Calculated properties

Q: What does r²SCAN on HSE06 geometries give for Ge on Si's site next to interstitial N in diamond cubic Si (Fd-3m) (charge 0, spin 1/2, about Cs symmetry, nucleus: Si with 4 Si at 2.37 to 2.46 Å, 3.31 Å from the atom with the most spin)?
A: The spin-up minus spin-down electron count in the atom's Voronoi cell is 0.047 electrons.